Calculated properties

At the r²SCAN with hybrid band edges level, the a-Si0.8Hf0.2O1.71N0.19/4H-SiC heterojunction (remark: a learned potential made the glass; this method failed a lab check: barrier for electrons) shows a conduction band offset of Si0.8Hf0.2O1.71N0.19 with respect to 4H-SiC of 2.058 eV.

At the r²SCAN+rVV10 level, PbS (100) deposited on Te (10-10) shows a W_sep of 0.36 J m-2, a d_min (film–substrate) of 3.28 Å and an interface dipole Δ of -0.16 eV.

According to r²SCAN+rVV10, RbLuO2 (10-11) deposited on AgAlSe2 (110) has a W_sep of 1.35 J m-2, a d_min (film–substrate) of 1.73 Å and an interface dipole Δ of -3.76 eV.

At the r²SCAN+rVV10 level, Pt6Si5 (001) deposited on cubic GaN (110) shows a d_min (film–substrate) of 1.79 Å and an interface dipole Δ of 0.80 eV.

At the r²SCAN+rVV10 level, InGaP2 (100) [zincblende (110)] deposited on ZrMo2O8 (001) shows a W_sep of 0.62 J m-2, a d_min (film–substrate) of 1.97 Å and an interface dipole Δ of 0.08 eV.

According to r²SCAN+rVV10, Fm-3m MgO(100) on Fm-3m SrO(100) has a W_sep of 0.51 J m-2, a d_min (film–substrate) of 2.20 Å and an interface dipole Δ of 0.82 eV.

According to r²SCAN+rVV10, Pd3B (110) deposited on AuSn4 (010) has a W_sep of 2.21 J m-2, a d_min (film–substrate) of 2.31 Å and a work function difference (Pd3B minus AuSn4) of 0.66 eV.

According to r²SCAN+rVV10, hexagonal La (0001) deposited on TiO2 (110) (P4_2/mnm) (remark: this method failed a lab check: work of separation) has a W_sep of 2.91 J m-2.

At the a dielectric-dependent hybrid + SOC level, the Sr0.5Ca0.5HfO3/SrSn0.75Ti0.25O3 heterojunction, strained to GdScO3 (001) shows a valence band offset of Sr0.5Ca0.5HfO3 with respect to SrSn0.75Ti0.25O3 of 0.050 eV, a theoretical bandgap of Sr0.5Ca0.5HfO3 of 6.388 eV and a theoretical bandgap of SrSn0.75Ti0.25O3 of 5.310 eV.

According to r²SCAN+rVV10 with dielectric-dependent hybrid r²SCAN band edges, Ga2AsP (112) [zincblende (110)] covered by CuGaSe2 (110), coincidence cell 2 (remark: not checked against measurements) has a valence band offset of CuGaSe2 with respect to Ga2AsP of 0.00 eV and a conduction band offset of CuGaSe2 with respect to Ga2AsP of -0.53 eV.

According to r²SCAN with HSE06 band edges, a RuSb/Si (001) Schottky contact (remark: this method failed its lab check) has an electron Schottky barrier of 0.60 eV and a hole Schottky barrier of 0.52 eV.

At the r²SCAN+rVV10 with HSE06 band edges level, Ir (111) on an Al4C3 (0001) substrate (remark: this method failed a lab check: a barrier's change between two metals on one substrate) shows an electron Schottky barrier of 0.97 eV and a hole Schottky barrier of 1.17 eV.

According to r²SCAN+rVV10, P63mc GaN(10-10) on Pa-3 MgTe2(100) has a W_sep of 1.23 J m-2, a d_min (film–substrate) of 2.07 Å and an interface dipole Δ of -0.76 eV.

According to r2SCAN, a SnTa/a-HfO2 stack (remark: a learned potential made the glass; this method failed a lab check: effective work function on HfO₂) has an eWF of 4.312 eV.

According to r²SCAN+rVV10, the Tl (0001)/Pt2Si (100) interface has a W_sep of 1.82 J m-2, a W_adh (upper limit 2 × metal surface energy) of 0.94 J m-2, a θ_c of 0 degrees and a vertical distance across the interface of 2.46 Å.

At the r²SCAN+rVV10 level, ZnSnF6 (01-12) deposited on TlBr (110) shows a W_sep of 0.37 J m-2, a d_min (film–substrate) of 2.43 Å and an interface dipole Δ of 0.91 eV.

At the HSE06 + SOC level, the InAlSb (In content 6.25%)/InAlSb (In content 31.25%) heterojunction, strained to In0.3125Al0.6875Sb (110) shows a conduction band offset of In0.3125Al0.6875Sb with respect to In0.0625Al0.9375Sb of 0.031 eV, a valence band offset of In0.0625Al0.9375Sb with respect to In0.3125Al0.6875Sb of -0.079 eV, a theoretical bandgap of In0.0625Al0.9375Sb of 1.390 eV and a theoretical bandgap of In0.3125Al0.6875Sb of 1.342 eV.

According to r²SCAN+rVV10 with HSE06 band edges, ZnSe (111)A covered by PbTi3O7 (001) has a valence band offset of PbTi3O7 with respect to ZnSe of -1.45 eV and a conduction band offset of PbTi3O7 with respect to ZnSe of -0.51 eV.

At the r²SCAN with hybrid band edges, after melting in r²SCAN level, the a-Al2O3/GaAs heterojunction (remark: this method failed its lab check) shows a conduction band offset of Al2O3 with respect to GaAs of 2.508 eV and a valence band offset of GaAs with respect to Al2O3 of 3.51 eV. In experiments on the interface of GaAs with Al2O3, the conduction band offset is 2.09 eV (Al2O3's edge is the higher, (100) face, ALD film on S-passivated n-GaAs, XPS and energy loss) and the valence band offset is 3.67 eV (GaAs's edge is the higher, film, HR-XPS core-level).

According to HSE06, ZnSe (100) covered by CdSnP2 (100), coincidence cell 2 (remark: not checked against measurements) has a valence band offset of CdSnP2 with respect to ZnSe of 0.14 eV and a conduction band offset of CdSnP2 with respect to ZnSe of -1.00 eV.

At the r²SCAN+rVV10 level, TbTe (100) deposited on CuTe (001) shows a W_sep of 1.01 J m-2, a d_min (film–substrate) of 3.06 Å and a work function difference (TbTe minus CuTe) of -1.37 eV.

At the r²SCAN+rVV10 level, the CoAl (110)/polar orthorhombic hafnia-type HfO2 (100) interface (remark: this method failed a lab check: a work of adhesion's change between two substrates) shows a W_sep of 1.55 J m-2, a W_adh (upper limit 2 × metal surface energy) of 1.55 J m-2 and a θ_c of 115 degrees.

At the r²SCAN+rVV10 level, P42/mnm MgF2(100) on Pm-3m RuAl(100) (remark: this method missed its lab check) shows a static relative permittivity of the film normal to the interface of 5.40.

According to r²SCAN+rVV10, C2/c ZnSiO3(110) on Fm-3m ZrO2(111) has a W_sep of 1.31 J m-2, a d_min (film–substrate) of 1.90 Å and an interface dipole Δ of 0.39 eV.

At the r²SCAN+rVV10 with HSE06 band edges level, As2Te3 (201) covered by WS2 (0001) shows a valence band offset of WS2 with respect to As2Te3 of -0.35 eV and a conduction band offset of WS2 with respect to As2Te3 of 0.49 eV.

At the HSE06 + SOC level, the AlSb/In0.6875Al0.3125As0.75Sb0.25 heterojunction, strained to GaSb (001) shows a conduction band offset of In0.6875Al0.3125As0.75Sb0.25 with respect to AlSb of -0.941 eV, a valence band offset of AlSb with respect to In0.6875Al0.3125As0.75Sb0.25 of 0.090 eV, a theoretical bandgap of AlSb of 1.456 eV and a theoretical bandgap of In0.6875Al0.3125As0.75Sb0.25 of 0.605 eV.

According to r²SCAN+rVV10 with HSE06 band edges, InSe (0001) (P6_3/mmc) covered by trigonal La2O3 (0001) has a valence band offset of La2O3 with respect to InSe of -0.32 eV and a conduction band offset of La2O3 with respect to InSe of 3.84 eV.

At the r²SCAN+rVV10 with dielectric-dependent hybrid r²SCAN band edges level, AlInP2 (112) [zincblende (110)] covered by AlAs (110), coincidence cell 4 (remark: this method missed its lab check) shows a valence band offset of AlAs with respect to AlInP2 of 0.05 eV and a conduction band offset of AlAs with respect to AlInP2 of -0.08 eV.

According to r2SCAN, YPt3 on 4H-SiC(0001) has an areal energy density of the interface of 1.22 J m-2.

According to r²SCAN+rVV10, TiAl3 (101) deposited on CdTe (110) has a d_min (film–substrate) of 2.57 Å and an interface dipole Δ of 0.29 eV.

At the r²SCAN+rVV10 level, TaAs (001) deposited on Bi2TeO6 (010) shows a d_min (film–substrate) of 1.96 Å and an interface dipole Δ of 0.86 eV.

According to r²SCAN+rVV10, Pa-3 CoS2(100) on F-43m GaP(100) has a d_min (film–substrate) of 2.58 Å and an interface dipole Δ of -0.06 eV.